Computed values

HfTi2N3 in I4/mmm, #139, B-for-N substitution (next to 4 Hf and 2 Ti), 1 in 15 by r²SCAN => ΔE_sub 3.18 eV
EuCd2As2 in P-3m1, Y substituting for Eu, 1 in 6 by PET-OMat-S (machine-learned potential) => ΔE_sub 0.54 eV
Cd2SnGeO6 in R3, In substituting for Ge, 1 in 4 by SevenNet-l3i5 (machine-learned potential) => ΔE_sub 1.26 eV
Ti2InN3 in P-3m1, #164, S-for-N substitution (next to 3 In and 3 Ti), 1 in 12 by rVV10 (remark: doubtful: it includes the strain energy of another functional's geometry) => ΔE_sub 1.26 eV